| Compound | Space group | System | Theory | Remark | Result |
|---|---|---|---|---|---|
| Pd6Ge2Sb(10-10) | P-62m, hexagonal | slab thickness = 18.5 Å | HSE03 | - | WF 4.6 eV |
| Mg4PdZn2(0001) | R-3m, rhombohedral | slab thickness = 14.4 Å | HSE06 | - | density of states within about 0.2 eV of the Fermi energy 0.321 states/eV per atom |
| Ba2SbH | P4/nmm, tetragonal | - | r²SCAN | - | direction-averaged hole mass mh (harmonic mean) 0.372 m0 |
| Ag3Cu2Al3(11-20) | R3m, rhombohedral | slab thickness = 7.1 Å | HSE12s | doubtful: it includes the strain energy of another functional's geometry | surface formation energy 1.0 J/m^2 |
| Mg2La2Sb2N | I4/mmm, tetragonal | - | r²SCAN | - | a-axis length 4.580 Å; c-axis length 16.13 Å |
| Zr4NiGa(100) | I422, tetragonal | slab thickness = 6.7 Å | HSE06 | - | density of states within about 0.2 eV of the Fermi energy 0.751 states/eV per atom |
| LaZrGe | I4/mmm, tetragonal | neutral Zr-site vacancy (V_Zr), 30-atom host supercell | PBEsol | - | density of states within about 0.4 eV of the Fermi energy 1.132 states/eV per atom |
| MnNiSn(10-10) | P63/mmc, hexagonal | slab thickness = 11.2 Å | r²SCAN | - | surface formation energy 1.4 J/m^2 |
| Hf2TaSe6 | R-3, rhombohedral | - | revTPSS | doubtful: it includes the strain energy of another functional's geometry | ΔHf -1.2 eV/atom |
| CaGe2O5 | P-1 | Zn substituting for Ge (site 3 of 3), 1 in 8 | r²SCAN | - | a-axis length 5.457 Å; lattice parameter b 5.587 Å; c-axis length 7.008 Å; average bond length at the dopant site (4 nearest neighbors) 1.917 Å; volumetric strain based on volume per atom 1.986 % |
| Mg5YAg6 | P2/m | - | optB88-vdW | - | density of states within about 0.4 eV of the Fermi energy 0.333 states/eV per atom |
| YAuSi | P31m, trigonal | - | r2SCAN+SOC | - | density of states within about 0.4 eV of the Fermi energy 0.187 states/eV per atom |
| V8Mo(100) | I4/mmm, tetragonal | slab thickness = 17.9 Å | PBEsol | - | WF 3.9 eV |
| Co4AgAl5 | P4/mmm, tetragonal | Ag-site Cu (Cu_Ag), 1 out of 4 | PBEsol | - | substitutional energy -0.1 eV |
| MgCd2Zn3Te6 | Pmm2, orthorhombic | neutral Te-site vacancy (V_Te) (site 6 of 6), 24-atom host supercell | r²SCAN | - | average outward relaxation of the first-neighbor shell around the defect -0.335 Å; largest atomic shift in the host crystal 0.933 Å |
| Ti5AlPb2 | I4/mcm, tetragonal | - | PBEsol | - | density of states within about 0.4 eV of the Fermi energy 1.136 states/eV per atom |
| YIr4Ga6 | I-42m | - | PBEsol | - | ΔHf -0.5 eV/atom |
| PdAg5(010) | Cmmm, orthorhombic | slab thickness = 12.0 Å | HSE12 | - | WF 4.2 eV |
| InAl4PSb4(100) | I-4, tetragonal | slab thickness = 4.8 Å | HSE06 | - | calculated band gap 0.0 eV |
| MgScPdNi | F-43m, cubic | neutral Mg-site vacancy (V_Mg), supercell size: 32 atoms, reference: pure elements | HSE06 | doubtful: it includes the strain energy of another functional's geometry | E_form 2.2 eV |
| NbNi6In | P4/mmm, tetragonal | - | mBEEF | - | density of states within about 0.4 eV of the Fermi energy 0.455 states/eV per atom |
| CdCrF6 | R-3 | Ag substituting for Cd, 1 in 4 | HSE06 | doubtful | calculated width of the largest electronic gap close to EF 1.462 eV; calculated energy gap between occupied and unoccupied states 1.401 eV; net spin magnetic moment per cell 3 μ_B; maximum spin magnetic moment on a single atom 1.931 μ_B |
| CrP4 (chromium tetraphosphide) | C2/c, monoclinic | (001) surface, slab thickness = 7.9 Å | HSE06 | doubtful | WF 5.2 eV |
| LaSO(110) | Cmce, orthorhombic | slab thickness = 5.4 Å | PBEsol+D3(BJ) | doubtful: it includes the strain energy of another functional's geometry | surface formation energy 1.4 J/m^2 |